First-principles data

the Rh2Si-terminated MnP-type RhSi(101) / 7 atomic planes of Ta-terminated rock-salt TaN(111) / Rh2Si-terminated MnP-type RhSi(101) junction (listed from the bottom up, matched at 4:12:4 surface cells, strained by up to 3.1%, each crystal's close-packed rows turned from the last one's by 11° then 11°, the two leads aligned) was studied in r2SCAN (remark: an idealized interface; a layer is distorted or partly rebuilt), where its interlayer spacing (between the TaN and the upper RhSi) equals 1.96 Å, its shortest N-Si distance (between the TaN and the upper RhSi) equals 3.54 Å, its shortest N-Rh distance (between the TaN and the upper RhSi) equals 3.32 Å, its shortest Ta-Si distance (between the TaN and the upper RhSi) equals 2.65 Å and its shortest Ta-Rh distance (between the TaN and the upper RhSi) equals 2.59 Å. Within ωB97M-V//ωB97X-D3(BJ), NH2 elimination from gaseous ReO(NH2)⁺ yielding ReO⁺ (remark: not checked against measurements; a ground state's spin is unsure) is found to have a dissociation energy at 0 K of 4.75 eV. Within r2SCAN+rVV10, a top Al atom (originally bonded to 4 F and 2 O) carrying 3 I (the surface has 3 F fewer) on amorphous AlOF (on a reconstructed surface, cell area 1.39 nm²) (remark: a state may be metastable; one site of one small amorphous model) is found to have a Bader charge of the Al atom of 2.48 e, a total Bader charge of the ligands of -2.19 e, an outward displacement of the Al atom of -0.07 Å, a length of the Al atom's shortest bond to the surface of 1.79 Å and a number of the Al atom's remaining bonds to the surface of 3. Within HSE06 on r2SCAN geometries, an O atom (neighbours Ga at 1.89 Å (which has 5 O), Ga at 1.91 Å (3 O), Ga at 2.03 Å (5 O), Zn at 2.38 Å (5 O); 2.5 Å from the defect) at an O vacancy holding two H (charge +1; as H2; the missing O was bonded to 3 Ga; nearest metals Ga at 1.7 Å, Ga at 2.6 Å, Ga at 2.8 Å, Ga at 2.9 Å and Ga at 3.4 Å) in amorphous gallium-zinc oxide (5:1 Ga:Zn) (remark: a learned potential made the glass; this form is never the stable one in HSE06) is found to have a net s spin on the atom (in its PAW sphere) of 0.007 electrons and a net p spin on the atom (in its PAW sphere) of 0.047 electrons. Within r2SCAN, a Ga atom (bonded to 5 O; to 6 O without the defect; 2.19 Å from the defect) at an O vacancy (charge +2; the missing O was bonded to 1 In, 2 Ga and 1 Zn; nearest metals Ga at 2.2 Å, Ga at 2.2 Å, In at 2.3 Å, Zn at 2.7 Å and In at 3.3 Å) in amorphous InGaZnO4 (remark: such values missed their lab check; a learned potential made the glass) is found to have a quadrupole coupling C_Q of ⁷¹Ga of 17.2 MHz and a field-gradient asymmetry η of 0.29. Oxygen-site carbon (C_O) in monoclinic HfO2 (P21/c, monoclinic) (at the O site with 3 Hf neighbors (average distance 2.08 Å), spin moment 0 μB in the +6 charge state and 1 μB in the +5 charge state) was studied in HISS (remark: it has rearranged away from the named sites; one charge is never the lowest (negative U); an unsure charge correction; other motions may carry the capture; such barriers missed their lab check, and real ones can be far lower), where its Marcus capture barrier (electron capture at charge +6) equals 0.18 eV. the binding of neutral C2H5NO2 to [Ti(C2H4NO2)(OH)3(H2O)] in water yielding [Ti(C2H4NO2)2(OH)2] and 2 H2O (ligand, in any protonation state: glycinate) was studied in PBE0-D3(BJ)/SMD//B3LYP-D4 with no outer waters (remark: not checked against measurements, and ωB97M-V/SMD's mean absolute error on binding constants is 8.1 log units), where its log10 of the equilibrium constant at 25 °C equals 4.1. Within r2SCAN+rVV10, antipolar orthorhombic ZrO2 (Pbca) with 6.25 cat.% Gd, 3.12 cat.% Ce and charge-compensating oxygen vacancies (1.56% of O sites) (fully relaxed Zr29Gd2CeO63 supercell, one special quasi-random structure) is found to have an effective coordination number of O of 3.4 and a mean bond length of O of 2.154 Å. GaAs (F-43m) with Se on 3.12% of the As sites (6.9×10²⁰ cm⁻³) (periodic array of neutral dopants, at the undoped r2SCAN lattice, no spin-orbit coupling) was studied in HSE06 on r2SCAN geometries (remark: this method missed its lab check), where its calculated change in the band gap on doping (between the host-like band edges) equals -0.051 eV. Within r2SCAN+rVV10, the reaction AsH3(g) + Cl* → AsH2* + HCl(g) (exchange with a surface group; the two bonds swap partners) at a surface Si atom on Si(111) covered with adsorbed chlorine (simulation cell of area 1.15 nm²) (remark: not checked against measurements) is found to have an activation barrier (from the adsorbed state) of 2.45 eV, a transition-state energy (relative to the separated reactants) of 2.30 eV, a reverse barrier (from the adsorbed products) of 2.13 eV and an overall barrier (largest rise from any state to a later one, desorption included) of 2.45 eV. Al(CH2CHCH2)(CH3)2* → Al(CH3)2* + CH2CHCH2* on Al/Co-terminated CoAl(110) was studied in harmonic transition-state theory on optB88-vdW//rev-vdW-DF2 (remark: the same calculation in rev-vdW-DF2 missed its lab check on barriers; only an estimate, as no saddle converged), where its log10 of the backward rate constant in s⁻¹ (300 °C, per site at unit coverages) equals 11.8 and its log10 of the reaction probability per collision from the gas (300 °C) equals 0.0. Within transition-state theory on rev-vdW-DF2//r2SCAN+rVV10, bis(ethylbenzene)molybdenum adsorbed on a full inhibitor layer of trimethoxy(propyl)silane (bound by Si(nPr)(OMe)3 → SiC5H13O2* + CH2O* + ½ H2; 2.0 per nm²), less one molecule per cell, on bare W(110) slab (surface cell area 1.48 nm², p = 10 Pa) (remark: not checked against measurements; the reference layer relaxed to a lower form; with estimated vibrations) is found to have a log10 of the equilibrium fractional coverage by the intact molecule, ignoring reactions (250 °C) of -1.8.